Calculated properties

compound  system  functional  remark  segregation energy of the defect from the NiSi$_{2}$ lattice interior (negative = trapped at the boundary) [eV]
diffusion of the Ni self-interstitial along the coincidence interface of Si-terminated NiSi2(111) with Ti-terminated TiN(111)  matched at 7:12 surface cells, rotated by 10.9°, TiN strained by -2.8% and -2.8%  RPBE  the same calculation in r2SCAN missed its lab check; an idealized interface  -1.68